{"formula": "2-atom Cu cluster on bare hexagonal La2O3(0001)", "case": "most favorable adsorption geometry found, cluster unreacted with the surface", "xc": "HSE06+D3(BJ)//r2SCAN+rVV10", "remark": "the same calculation in r2SCAN+rVV10 missed its lab check", "binding energy per atom relative to isolated adatoms (positive = bound) [eV]": 0.77, "energy cost of splitting off one atom as an isolated adatom [eV]": 1.55, "E_b/n relative to isolated gas-phase atoms (positive = bound) [eV]": 1.88}
{"formula": "isolated Mo adatom on Ti(0001) under 1.5% biaxial tensile strain", "xc": "RPBE", "remark": "the same calculation in r2SCAN+rVV10 missed its lab check on metal adatoms; functionals disagree on its spin", "adatom adsorption energy E_ads (gas-phase atom as zero, negative if bound) [eV]": -4.160}
{"formula": "amorphous In-Ga-Zn oxide (In:Ga:Zn = 4:1:1)", "case": "Ga atom (with a share of the trapped electrons; neighbours O at 1.88, 1.89 and 1.98 Å; nearest metal In at 2.66 Å; 1.42 Å from the defect) at an O vacancy (charge 0; the missing O was bonded to 1 In and 2 Ga; nearest metals Ga at 1.4 Å, In at 1.9 Å, Ga at 2.0 Å, In at 3.5 Å and In at 3.6 Å)", "xc": "HSE06 ΔSCF on r2SCAN geometries", "remark": "not checked against measurements; a learned potential made the glass", "core-electron binding energy shift ΔCEBE of Ga 2p from the Ga mean in the defect-free film [eV]": -0.36}
{"formula": "pristine (0001) facet of β-phase Si3N4", "case": "surface Si atom (bonded to 4 N; 0.6 Å below the adsorbate-free surface's top heavy atom) beside reacted WF6 (split into F4W (on N and Si) and 2 × F (on Si)), adsorbed at an areal density of 0.67/nm²", "xc": "r2SCAN ΔSCF on r2SCAN+rVV10 geometries", "remark": "its lab check passed, but had no case like this; the surface is metastable, as it has a lower form; other products may be lower", "binding energy E_b of the silicon 2p3/2 level with respect to the vacuum level of the surface without adsorbates (calibrated to one measured line) [eV]": 107.55, "Si 2p3/2 binding energy shift relative to the substrate peak [eV]": 0.74, "Si 2p3/2 core-level shift excluding final-state screening, relative to the same line of the substrate [eV]": 0.99, "final-state (screening) contribution to the Si 2p3/2 binding energy shift from the substrate line [eV]": -0.25}
{"formula": "hydroxylated monoclinic ZrO2(-111) facet bearing 4.5 bridging OH groups per square nanometer", "case": "reaction O-H* + Ru(PhEt)(Et-chd) → O-Ru(Et-chd)(PhEt·H)* (Ru(PhEt)(Et-chd) = (1-ethyl-1,4-cyclohexadiene)(ethylbenzene)ruthenium), surface cell area 1.33 nm²", "xc": "HSE06-D3(BJ)//r2SCAN+rVV10", "remark": "r2SCAN+rVV10 missed its lab check on barriers; a higher saddle may lie on the way; a lower path may exist", "reaction barrier from the adsorbed state [eV]": 2.24, "saddle-point energy relative to the isolated reactants [eV]": 0.89}
{"formula": "c-In2O3", "case": "Ge_In-N_O complex, q = +1, S = 1/2, 6-fold coordinated In site with a mean O–In distance of 2.18 Å, approximate C1 symmetry", "xc": "PBEsol on HSE06 geometries", "remark": "this charge is never the stable one", "total spin-up minus spin-down population of the Ge atoms [electrons]": -0.01, "total spin-up minus spin-down population of the In atoms [electrons]": 0.01, "total spin-up minus spin-down population of the N atoms [electrons]": 0.72, "total spin-up minus spin-down population of the O atoms [electrons]": 0.28}
{"formula": "pristine Ru(0001)", "case": "reaction acetone → C3H5O* + H* (by C-H scission), cell footprint 1.01 nm², gas pressure set to 10 Pa", "xc": "transition-state theory on r2SCAN+rVV10", "remark": "this method missed its lab check on sticking probabilities", "Arrhenius parameter E_a for the rate constant from the adsorbed state at 250 °C [eV]": 0.20, "log10 of the attempt frequency for reaction from the adsorbed state in s⁻¹ at 250 °C": 12.9, "log10 k_fwd (k_fwd in s⁻¹, adsorbed reactant) at 250 °C": 11.0, "log10 k_r (reverse reaction, k_r in s⁻¹) at 250 °C": 3.5, "log10 of the reactive sticking coefficient at 250 °C": 0.0}
{"formula": "elementary step cyclo[CCHCHCHCH]* → cyclo[CCCHCHCH]* + H* on the Al/Ir-terminated IrAl(110) surface", "xc": "RPBE//rev-vdW-DF2", "remark": "not checked against measurements", "surface reaction energy ΔE, each adsorbate in its own cell [eV]": -0.32}
{"formula": "clean Ru(0001) vs. a-Si3N4 bearing 4.3 NH2/nm² and 4.3 NH/nm²", "case": "initial uptake of tetrakis(dimethylamido)titanium after the inhibitor aniline (100 Pa; a layer with a one-molecule gap in each cell wherever it stays), partial pressure of the precursor: 10 Pa", "xc": "transition-state theory on r2SCAN+rVV10 (no better than guessing on published processes)", "remark": "this method missed its lab check on sticking probabilities; first steps on ideal surfaces, not a film's selectivity; one patch of a glass that a learned potential made; the slab has a lower form; this approach missed its lab check on selectivity; uptake on Ru(0001) may be too high", "log10 of the uptake rate ratio of Ru(0001) to Si3N4 at 150 °C": 3.3, "log10 of the uptake rate ratio of Ru(0001) to Si3N4 at 250 °C": 4.2, "log10 of the uptake rate ratio of Ru(0001) to Si3N4 at 350 °C": 4.8}
{"formula": "amorphous indium gallium zinc oxide with an atomic ratio of In:Ga:Zn = 2:1:1", "case": "In atom (neighbours O at 2.13, 2.20, 2.21, 2.23, 2.23 and 2.25 Å; nearest metal Zn at 3.08 Å; 4.31 Å from the defect) at interstitial H (charge 0; as H on metal; nearest metals Zn at 1.7 Å, In at 2.5 Å, Ga at 2.6 Å, In at 2.7 Å and In at 2.7 Å)", "xc": "HSE06 on r2SCAN geometries", "remark": "a learned potential made the glass; this method's Ga and In couplings were 30 to 70% too small in two measured radicals; the isotropic part lacks core polarization; this form is never the stable one in HSE06", "isotropic hyperfine constant A_iso of ¹¹⁵In [MHz]": -44.3, "¹¹⁵In hyperfine coupling tensor principal component (smallest in magnitude) [MHz]": -41.1, "principal ¹¹⁵In hyperfine coupling constant of intermediate magnitude [MHz]": -45.6, "¹¹⁵In HFCC (largest-magnitude principal component) [MHz]": -46.1}
{"formula": "a single Ru adatom on two layers of pseudomorphic Ru on Pt(111)", "xc": "transition-state theory on PBEsol with r2SCAN+rVV10's prefactor", "remark": "not checked against measurements; the added element's arrangement is assumed", "per-path rate constant for hopping in the lowest-barrier direction at 25 °C [s⁻¹]": 59, "per-path rate constant for hopping in the lowest-barrier direction at 100 °C [s⁻¹]": 8500, "per-path rate constant for hopping in the lowest-barrier direction at 250 °C [s⁻¹]": 2.4e+06, "per-path rate constant for hopping in the lowest-barrier direction at 400 °C [s⁻¹]": 5.6e+07}
{"formula": "alpha-quartz SiO2", "case": "Ge_Si-Mg_Si complex, charge state -2", "xc": "DFT (r2SCAN)", "QTAIM charge of a single O atom 0.9 Å away from the defect centre [e]": -1.31, "O QTAIM charge (single atom, 2.4 Å from the defect centre, lower-valued of 2 site types there) [e]": -1.60, "O QTAIM charge (single atom, 2.4 Å from the defect centre, higher-valued of 2 site types there) [e]": -1.48, "O QTAIM charge (single atom, 2.8 Å from the defect centre, lower-valued of 2 site types there) [e]": -1.60, "O QTAIM charge (single atom, 2.8 Å from the defect centre, higher-valued of 2 site types there) [e]": -1.48, "O QTAIM charge (single atom, 3.1 Å from the defect centre, lower-valued of 2 site types there) [e]": -1.59}
{"formula": "amorphous InGaZnO4 (a-InGaZnO4)", "case": "Zn atom (neighbours O at 1.89, 1.95 and 1.99 Å; H at 1.75 Å; nearest metal Ga at 2.97 Å; 1.75 Å from the defect) at an O vacancy holding one H (charge +1; as H on metal; the missing O was bonded to 1 In and 2 Zn; nearest metals Zn at 2.0 Å, In at 2.1 Å, Zn at 2.3 Å, Ga at 2.8 Å and Ga at 3.0 Å)", "xc": "LAK ΔSCF on r2SCAN geometries", "remark": "not checked against measurements; a learned potential made the glass; without the cell's charged background, about 0.2 eV higher per unit of positive charge", "core-electron binding energy shift ΔCEBE of Zn 2p from the Zn mean in the defect-free film [eV]": 0.23}
{"formula": "interstitial H in amorphous Ga2O3", "xc": "DD-PBE0", "remark": "a learned potential made the glass; the activation energy is too high, to judge by measurements", "sample-to-sample standard deviation of the long-range migration barrier out of the deepest site, charge state +1 [eV]": 0.14}
{"formula": "pristine W(110)", "case": "reaction MoF6 → MoF5* + F* at a full inhibitor layer of acetylacetone (enol) (bound by Hacac → C5H7O2* + ½ H2; 2.7 per nm²), surface cell area 1.48 nm²", "xc": "r2SCAN+rVV10", "remark": "not checked against measurements; the inhibitors move aside, over an unknown barrier", "energy change of reaction from isolated reactants to adsorbed products [eV]": -2.53}
{"formula": "gas-phase dissociative electron attachment e⁻ + HfF4(NCMe) → HfF3(NCMe)⁻ + F", "case": "NCMe: acetonitrile", "xc": "PBE0-D3(BJ)//ωB97X-D3(BJ)", "remark": "not checked against measurements", "thermodynamic threshold energy at 0 K [eV]": 5.16}
{"formula": "gaseous tetraisopropoxozirconium (Zr(OiPr)4)", "case": "O atom (bonded to C and Zr; one of 4 alike), free gas-phase molecule", "xc": "r2SCAN on r2SCAN+rVV10 geometries", "initial-state Bader charge of O (no core hole) [e]": -1.26, "O Bader charge (core-hole state, incl. hole charge) [e]": -0.72, "spread of initial-state O 1s binding-energy shifts over like sites (maximum minus minimum) [eV]": 0.15}
{"formula": "transition state of carbon in-diffusion at the silicon-terminated CoSi2(111) surface", "case": "θ_C = 2.0 atoms/nm², between the lowest surface minimum and the lowest subsurface minimum at depth ≤ 2.58 Å", "xc": "rev-vdW-DF2", "Δr_max (host atoms) [Å]": 0.49, "lattice distortion energy of the host [eV]": 0.99}
{"formula": "Si–O bond cleavage in Si(OH)3-OSi(OH)3 (a cluster model of SiO2) by H2PO4⁻ in aqueous solution", "case": "1 M etchant, 3 more waters treated explicitly, associative channel", "xc": "LC-ωPBE-D3(BJ)/SMD//B3LYP-D4", "remark": "this method missed its lab check; the change with temperature is unreliable", "log10 of the Eyring rate constant per bond (s⁻¹) at 80 °C and 1 M etchant": 3.1, "log10 of the Eyring rate constant per bond (s⁻¹) at 160 °C and 1 M etchant": 2.8}
{"formula": "the gas-phase dissociative ionization e⁻ + GeBrI2 → GeBrI⁺ + I + 2 e⁻", "xc": "ωB97M-V//ωB97X-D3(BJ)", "remark": "not checked against measurements", "thermodynamic threshold energy at 0 K [eV]": 10.13}
{"formula": "phosphosilicate glass with one P to eight Si (modelled as Si32P4O74)", "case": "reaction P=O + HF → P(F)-OH of one molecule with one P=O bond, at one 1.45 Å bond picked as typical, with the attacked P bonded to O at 1.45, O at 1.57, O at 1.57 and O at 1.58 Å, and the double bond's O to 1 P", "xc": "PBE0-D3(BJ) on r2SCAN+rVV10 geometries", "remark": "the glass is a bond-switching model", "theoretical E_g(Γ) before the molecule arrives [eV]": 7.93, "theoretical E_g (supercell, Γ, pre-reaction complex) [eV]": 7.90, "theoretical HOMO–LUMO gap of the transition-state cell at Γ [eV]": 7.86, "theoretical Γ–Γ gap of the periodic cell in the product configuration [eV]": 7.89}
{"formula": "interstitial H in amorphous In-Ga-Zn oxide (In:Ga:Zn = 1:3:2)", "case": "168-atom sample no. 8", "xc": "HISS + transition-state theory with r2SCAN prefactors", "remark": "a learned potential made the glass; the activation energy is too high, to judge by measurements", "log10 of the defect diffusivity in cm²/s, charge +1, 100 °C": -18.6, "log10 of the defect diffusivity in cm²/s, charge +1, 200 °C": -14.9, "log10 of the defect diffusivity in cm²/s, charge +1, 300 °C": -12.6, "log10 of the defect diffusivity in cm²/s, charge +1, 400 °C": -10.9}
{"formula": "cubic Ta", "sg": "Im-3m", "case": "substrate-free layer, 0.48 nm thick, parallel to the (111) plane, 5 ML, T = 300 K, I ∥ [1-21]", "xc": "DFT (r2SCAN)", "remark": "not checked against measurements; magnetic here, unlike the bulk, perhaps spuriously; functionals differ widely on its moments", "ballistic conductance per unit width for a Fermi level shift of -0.2 eV [G₀/nm]": 3.63, "ballistic conductance per unit width for a Fermi level shift of -0.1 eV [G₀/nm]": 3.04, "ballistic conductance per unit width for a Fermi level shift of +0.1 eV [G₀/nm]": 3.92, "ballistic conductance per unit width for a Fermi level shift of +0.2 eV [G₀/nm]": 3.62}
{"formula": "sapphire (Al2O3)", "case": "O_i, M_tot = 2 μ_B at q = +2, M_tot = 1 μ_B at q = +1", "xc": "hybrid DFT (HSE06)", "remark": "the same atoms are lower as another defect; the spin is unsure; such energies were too low in their lab check", "vertical optical emission energy, conduction band to defect, charge +2 before capture [eV]": 6.42, "vertical absorption energy for exciting a valence band electron to the defect at charge +2 [eV]": 1.70}